RPBE run on diffusion of the pair of substitutional Ge and a vacancy on Al sites along the Σ5 (210)[001] symmetric tilt grain boundary in L12 Al3Sc (remark: not checked against measurements) finished: segregation energy from the same defect in bulk Al3Sc (negative if bound) = -1.13 eV